(0001)-oriented AgCaP surface (space group P6<sub>3</sub>/mmc)
functional: r²SCAN
γ<sub>surf</sub>: 0.96 J/m2

Sr3Pd4Sb4 (space group Immm), (114) surface
functional: r²SCAN
WF: 3.87 eV

Ga<sub>11</sub>ZnCo<sub>4</sub> (space group P2/m)
functional: r²SCAN+rVV10
remark: 52% if the elements aren't told apart
Wulff area ratio A<sub>hkl</sub>/A<sub>total</sub> for the dominant form: 28 %

(10-10)-oriented PbAu<sub>2</sub>Sb surface (space group P-6m2)
functional: RPBE
remark: on the Sb side of (10−10), next to Sb
RPBE energy barrier for dissociative chemisorption of H<sub>2</sub>O(g): 1.19 eV
RPBE transition-state energy for H<sub>2</sub>O dissociation: 1.19 eV